[HSE06@PBE] ordered In0.5Ga0.5AlO3 [R3, #146], (10-10) plane strained biaxially by -2.4%: calculated E_g^dir = 5.281 eV
[PBEsol+D3(BJ)] CaSnO2 [P4mm] (remark: doubtful: it relaxed to a cell whose proportions differ from the given one's by over 8%): calculated E_g^dir = 1.530 eV
[HSE06] ordered In0.5Al0.5P0.5As0.5 [Pmm2, #25]: calculated E_g^dir = 1.582 eV
[PBEsol] ordered Zr0.8Hf0.2O2 [R-3m, #166], (0001) plane strained biaxially by +1%: calculated E_g^dir = 3.688 eV